{"formula": "Ta2Co13Ni8B6", "sg": "Fm-3m", "xc": "r2SCAN", "enthalpy of formation [eV atom⁻¹]": -0.3}
{"formula": "CdV4O11", "sg": "C2/m", "xc": "r2SCAN", "enthalpy of formation [eV atom⁻¹]": -2.4}